ωB97M-V/SMD//B3LYP-D4 gives the hydrolytic transition state of the W-O bond of cluster WO<sub>2</sub>(OH)-OWO<sub>2</sub>OH (WO<sub>3</sub> model) in water (2 further explicit waters, in pure water, hydrolysis; at this point: W-O breaks) a Wiberg bond order between the central W and the leaving O of 0.05, an intrinsic atomic orbital partial charge on the central tungsten atom of 2.14 e and an IAO charge on the leaving O of -0.72 e.